| Formula | Symmetry | Method | Result |
|---|---|---|---|
| tetragonal scheelite LuNbO₄ | - | DFT-r2SCAN | average phonon frequency of the Lu atoms 128 cm⁻¹; average phonon frequency of the Nb atoms 261 cm⁻¹; average phonon frequency of the O atoms 445 cm⁻¹ |
| AuGa₂ | Fm3̄m, cubic | DFT-r2SCAN | average phonon frequency of the Au atoms 89 cm⁻¹; average phonon frequency of the Ga atoms 133 cm⁻¹ |
| Cs₂Ba₃Cu₂Sb₂S₁₀ | C2/m, monoclinic | r²SCAN+rVV10 | average phonon frequency of the Cs atoms 65 cm⁻¹; average phonon frequency of the Ba atoms 78 cm⁻¹; average phonon frequency of the Cu atoms 116 cm⁻¹; average phonon frequency of the Sb atoms 127 cm⁻¹; average phonon frequency of the S atoms 211 cm⁻¹ |
| Li4SrCaSi2O8 | Pbcm | DFT-r2SCAN | average phonon frequency of the Li atoms 455 cm⁻¹; average phonon frequency of the Sr atoms 130 cm⁻¹; average phonon frequency of the Ca atoms 225 cm⁻¹; average phonon frequency of the Si atoms 585 cm⁻¹; average phonon frequency of the O atoms 468 cm⁻¹ |
| Zn₂Sc₂O₅ | R3m, rhombohedral | DFT-r2SCAN | average phonon frequency of the Zn atoms 175 cm⁻¹; average phonon frequency of the Sc atoms 284 cm⁻¹; average phonon frequency of the O atoms 424 cm⁻¹ |
| LaCoO3 | R-3c | r²SCAN+U | average phonon frequency of the La atoms 134 cm⁻¹; average phonon frequency of the Co atoms 310 cm⁻¹; average phonon frequency of the O atoms 393 cm⁻¹ |
| Rb₂Mn₃Se₄ | Ibam, orthorhombic | r²SCAN+rVV10 | average phonon frequency of the Rb atoms 70 cm⁻¹; average phonon frequency of the Mn atoms 171 cm⁻¹; average phonon frequency of the Se atoms 132 cm⁻¹ |
| Rb3Ru2Cl9 | P63/mmc | r²SCAN+rVV10 | average phonon frequency of the Rb atoms 68 cm⁻¹; average phonon frequency of the Ru atoms 211 cm⁻¹; average phonon frequency of the Cl atoms 189 cm⁻¹ |